According to TASK, an O monovacancy close to the am-Al$_{2}$O$_{3}$/beta-Ga$_{2}$O$_{3}$($\bar{2}$01) heterointerface (3.1 Å into the β-Ga2O3 from interface 2, at a site bonded to 3 Ga) (remark: one site in one model; shallow levels aren't counted) has a stable charge with the Fermi level at the VBM of β-Ga2O3 of 2 e and a stable charge with the Fermi level at the CBM of β-Ga2O3 of 0.00 e.